DFT results

- wurtzite AlN in P63mc, Ga on Al's site next to a vacancy of Al, charge -2, spin 1/2, about Cs symmetry, nucleus: Al with 4 N at 1.88 to 1.90 Å, 4.6 Å from the atom with the most spin, mean of 2 alike: PBEsol on HSE06 geometries (remark: the isotropic part lacks core polarization) isotropic ²⁷Al hyperfine coupling a -0.42 MHz, axial ²⁷Al hyperfine coupling b (A∥ = a + 2b) 1.19 MHz